| formula | symmetry | case | experimental value | functional | remark | result |
|---|---|---|---|---|---|---|
| scheelite strontium tungsten oxide | - | uniaxial strain ε = +1.5% along [110] | - | r²SCAN | - | calculated band-gap energy 4.8 eV |
| α-ThSi2-type calcium disilicide | - | - | band gap = 0 eV (α-ThSi2 type, a metal, no gap) | HISS | - | calculated band-gap energy 0.0 eV |
| CZGeS | #31 | at a pressure of 12 GPa | - | SevenNet-0 (machine-learned potential) | - | cell volume per atom 17 Å^3/atom |
| AuPd6Fe2 | #69 | FM | - | r2SCAN-L | - | electronic density of states near the Fermi level (within about 0.4 eV) 0.726 states/eV per atom; DOS spin polarization near E_F -48.71 %; highest spin moment of any atom 3.179 μB |
| Al2In2As3Sb | #42 | - | - | r²SCAN | - | directionally averaged hole effective mass (harmonic mean) 0.152 mₑ |
| PtSrS2O | #63 | - | - | r²SCAN | - | theoretical density 6.098 g cm⁻³; mean distance to the closest neighbouring atom 2.386 Å; a-axis length 6.324 Å; unit cell dimension b 10.62 Å; c 5.883 Å; ⟨d⟩ from the Pt site to its 2 NNs 2.048 Å |
| MnZrTe4 | #164 | - | - | rev-vdW-DF2 | - | cell volume per atom 27 Å^3/atom |
| TiAl3-type Pd3Ta | - | uniaxial strain ε = +0.8% along [100] | - | EAM (force field) | - | E_strain -0.363 meV atom⁻¹; uniaxial stress (+ tensile, − compressive) -0.891 GPa |
| pseudobrookite TiSc2O5 | - | (001) in-plane biaxial strain of +0.8% | - | HSE06 | - | calculated minimum vertical band gap 4.919 eV |
| R-phase TiNi | #147 | shear strain of +1.12% between the [0001] and [1-100] directions | unstrained TiNi (austenite, Pm-3m): band gap = 0 eV (metallic, no gap) | r²SCAN | - | calculated band-gap energy 0.0 eV |
| wurtzite cadmium(II) selenide | - | shear strain of +2.25% between the [0001] and [11-20] directions | unstrained CdSe (P63mc): electron mass = 0.13 m_e (at Γ) | HSE06 | - | CBM effective mass 0.11 mₑ |
| YLiO2 | #129 | - | - | TPSS | doubtful: it includes the strain energy of another functional's geometry | formation energy per atom -2.9 eV per atom |
| Sc7BiO4Te8 | I4mm | - | - | HSE06 | doubtful: it includes the strain energy of another functional's geometry | formation energy per atom -1.8 eV per atom |
| Pb5CoGd | #123 | - | - | GGA-PBEsol | - | incompressibility 60 GPa |
| HgCdMg4S6 | #1 | - | - | WC | - | calculated minimum vertical band gap 2.007 eV |
| Fe2LaSi2N | #65 | - | - | r²SCAN | not the ground state | calculated band-gap energy 0.0 eV |